Simulation summary

PBEsol gives Ti3ZrN2 in Amm2 (at 15 GPa) a DOS within ~0.2 eV of EF of 0.473 states/eV per atom.
LDA gives silver thiogallate in P-6m2 a DOS within ~0.2 eV of EF of 0.375 states/eV per atom.
PW91 gives AlLi2Rh in F-43m a DOS within ~0.2 eV of EF of 0.337 states/eV per atom and an average Fermi velocity of 7.729 10⁵ m/s.
PBEsol gives C3Nb4Ta2 in P-3m1 (uniaxially strained by -1.5% along [1-100]) (remark: doubtful) a DOS within ~0.2 eV of EF of 0.340 states/eV per atom.